First-principles data

1. C26H16Te2 (space group #13): HSE06+D3(BJ) theoretical band gap 2.83 eV
2. Ca3SiO5 (space group I4/mcm): rev-vdW-DF2 (remark: doubtful: it includes the strain energy of another functional's geometry) formation energy -3.21 eV per atom; vs measured: Ca3SiO5 (phase not stated): formation enthalpy -688.4 kcal/mol, or -3.317 eV/atom (298 K)
3. TiNb2Ru4Al (space group #160), R3m order with 25% unlike pairs: SevenNet-l3i5 (machine-learned potential) transverse speed of sound in a polycrystal 2.253 km/s, elastic Debye temperature 307.2 K
4. RbInP (space group #12): GGA-PBEsol (remark: doubtful) electron effective mass 0.21 electron masses
5. COSe (space group R3m), at 2 GPa: TASK hole mass (harmonic mean over directions) 2.097 m_e
6. PdS2Br6 (space group #2): LDA (remark: doubtful) electron effective mass 1.27 electron masses
7. NiWO4 (space group #13), at 6 GPa: HSE magnetic moment 0.33 μB per atom
8. Os2Sb2TeS (space group P-1), -2.4% uniaxial strain along [010]: HSEsol theoretical band gap 1.28 eV